In3P2As in Pmm2
functional: LAK
computed widest gap near the Fermi level: 1.165 eV
computed gap between filled and empty levels: 1.165 eV

ZrOHBr in #160
functional: HSE06+D3
hole mass (harmonic mean over directions): 1.775 m_e

Hf4MoPd in #123
functional: rMS-RPBEl
computed band gap: 0.00 eV

Pt2Cu(0001) surface in #194, d_slab = 13.2 Å
functional: DFT-r2SCAN
work function: 5.71 eV